{"formula": "OH-terminated α-quartz SiO2(0001) with 9.7 OH nm⁻² as geminal silanols", "case": "C atom (in CH2O; bonded to 2 H and O, and to O of the surface) of reacted HCHO (turned into CH3O2 (with OH from the slab, on Si)), at a coverage of 0.70/nm²", "xc": "r²SCAN on r²SCAN+rVV10 geometries", "remark": "other products may be lower", "C Bader charge (ground state) [e]": 1.08, "q_Bader(C) with the core hole (hole charge included) [e]": -0.03, "extra electrons in the adsorbate's Bader volumes with the core hole relative to the ground state (overestimate of charge transfer)": 0.69}